At the HSE06 on r2SCAN geometries level, a Ga atom (bonded to 5 O; 3.78 Å from the defect) at interstitial H (charge -1; as H on metal; nearest metals Ga at 1.6 Å, Ga at 2.4 Å, Zn at 2.4 Å, Ga at 2.8 Å and Zn at 2.9 Å) in amorphous In-Ga-Zn oxide (In:Ga:Zn = 1:3:2) (remark: such values missed their lab check; a learned potential made the glass; usually not the lowest form at this charge; includes a lasting rearrangement of the glass) shows a ⁷¹Ga QCC (C_Q) of 26.3 MHz.